1. O2ClF (space group Cc, no. 9): HSE06+D3 theoretical smallest direct gap 5.845 eV
2. La4GeAsSe2 (space group Imma, no. 74), ordered, space group Imma, 62% unlike pairs: SevenNet-0 (machine-learned potential) bulk modulus 64 GPa
3. Sr2FeO3H (space group Immm, no. 71): GGA-PBEsol (remark: doubtful) volume 12.0 Å³/atom
4. Sc2C3N6 (space group R-3c, no. 167), 10 GPa: r²SCAN theoretical smallest direct gap 3.487 eV
5. NaHSe (space group P2_1/m, no. 11): HSE06 theoretical band gap 3.51 eV
6. thortveitite-type Sc2Ge2O7 (space group C2/m), at 12 GPa: HSE06+BSE binding energy of the lowest direct exciton 0.893 eV, energy of the lowest bright exciton 5.851 eV, onset of strong absorption (10 per μm) 5.842 eV, reflectance at 589 nm 11.09 %, refractive index at 589 nm 1.999 [experiment: Sc2Ge2O7 (C2/m) at ambient pressure: refractive index = 1.847]
7. Mg2ScAl (space group I4/mmm, no. 139), in the unit cell of Mg2ScZn: v2-sregTM density of states within about 0.2 eV of the Fermi level 0.555 states/eV per atom
8. Mo4Au3O12 (space group Im-3, no. 204): r²SCAN lattice constant a 7.680 Å, density 8.554 g/cm³, mean distance to the nearest neighbour 2.018 Å
9. montroydite (HgO) (space group Pnma, no. 62), -1.5% uniaxial strain parallel to [100]: r2SCAN+D3(BJ) theoretical smallest direct gap 1.841 eV
10. Sr2S3 (space group P-1, no. 2): GGA-PBEsol volume 25.2 Å³/atom
11. PdSi (space group Pm-3m, no. 221): HSE06 formation energy -0.34 eV/atom [experiment: PdSi (Pnma): formation enthalpy = -54 kJ/mol]
12. KNaLiCu3P2 (space group R3m, no. 160): SOGGA11-X (remark: doubtful) reflectance at 589 nm 23.67 %, extinction coefficient at 589 nm 0.000
13. PbNiC2O6 (space group R-3m, no. 166), 5 GPa: M05-2X (remark: doubtful: the k-points may have missed a band edge, or a crossing of bands) theoretical band gap 7.67 eV
14. C12H11Cl3CoN6 (space group P-1, no. 2): optB86b-vdW largest spin moment on one atom 2.410 μB
15. GdTaO4 (space group I4_1/a, no. 88): GGA-PBEsol hole mass (harmonic mean over directions) 1.973 m_e, largest spin moment on one atom 6.883 μB
16. Pb2TeS (space group P4/mmm): MACE-MPA-0 (machine-learned potential) formation energy -0.41 eV/atom